Simulation summary

compound & space group & system & expt. & method & remark & work function [eV] \\
\hline
cubic IrAl & Pm$\bar{3}$m & (211) facet & - & optB88-vdW//rev-vdW-DF2 & not checked against measurements & 4.81 \\
CoSi & P213 & (201) surface, outer planes as cut: Si/Si/Si/Si at depths of 0.0/0.3/0.6/0.9 Å & CoSi (P213): work function 4.87 eV (polycrystal) & RPBE//rev-vdW-DF2 & not checked against measurements & 4.59 \\